DFT results

crystal, symmetry, method, ΔE_f [eV/atom]
FePtP, P4/nmm, r2SCAN, -0.3